Na2SnSe2 [P2/c], (20-1) surface by r2SCAN (remark: perhaps lowered by a distortion) -> surface energy 0.15 J m⁻²
Sc2W5B7 [Cmcm], (111)-oriented surface by r2SCAN -> surface energy 2.95 J m⁻²
La32NTe23 [I-4], (110)-oriented surface by r²SCAN+rVV10 (remark: perhaps lowered by a distortion) -> surface energy 0.89 J m⁻²
Lu2CuAl3 [R-3m], (10-14)-oriented surface by r2SCAN -> surface energy 1.56 J m⁻²
CaCo2Pt2 [I4/mmm], (101) surface by r2SCAN -> surface energy 1.09 J m⁻²
CsNbTeO6 [Ima2], (011)-oriented surface by r2SCAN -> surface energy 1.07 J m⁻²
ordered SnSe0.5S0.5 [R3m], (21-34)-oriented surface by r²SCAN+rVV10 -> surface energy 0.35 J m⁻²
V3Mo2Re4N8 [P-6m2], (0001) surface by r2SCAN -> surface energy 1.61 J m⁻²
Zn2(NH2)F3 [C2], (112)-oriented surface by r2SCAN -> surface energy 0.45 J m⁻²
La2Al3Si3 [P3m1], (01-11)-oriented surface by r2SCAN -> surface energy 1.04 J m⁻²
LiCuO2 [R-3m], (10-14) surface by r²SCAN+U+rVV10 -> surface energy 1.14 J m⁻²
CaCu2GeS4 [I-42m], (001)-oriented surface by r2SCAN -> surface energy 0.33 J m⁻²
C14 W2Co3Si, (21-30)-oriented surface by r2SCAN -> surface energy 3.03 J m⁻²
IrTa7Nb7ReO40 [Cm], (110) surface by r2SCAN (remark: may be polar) -> surface energy 0.80 J m⁻²
Pt3In2P2 [R-3m], (01-15) surface by r²SCAN+rVV10 -> surface energy 1.05 J m⁻²
Tl3TeO3F3 [R3m], (10-11)-oriented surface by r2SCAN (remark: perhaps lowered by a distortion) -> surface energy 0.19 J m⁻²
Nb5WOs2 [R-3m], (02-21) surface by r2SCAN -> surface energy 3.12 J m⁻²
Li3In3SiTe4Se4 [Pc], (110)-oriented surface by r²SCAN+rVV10 -> surface energy 0.41 J m⁻²
Be5Se3F10 [R-3], (01-15) surface by r2SCAN -> surface energy 0.48 J m⁻²
Ba4P2S [Cc], (11-2) surface by r²SCAN+rVV10 (remark: may be polar) -> surface energy 0.71 J m⁻²
TiFeSb [P42/mmc], (201) surface by r2SCAN -> surface energy 1.37 J m⁻²
Ti2BN [Cmcm], (010)-oriented surface by r2SCAN -> surface energy 1.45 J m⁻²
CaLu5Sc5SiO18 [Cm], (130)-oriented surface by r2SCAN -> surface energy 1.11 J m⁻²
B10O9N4 [P-62m], (0001)-oriented surface by r2SCAN -> surface energy 0.01 J m⁻²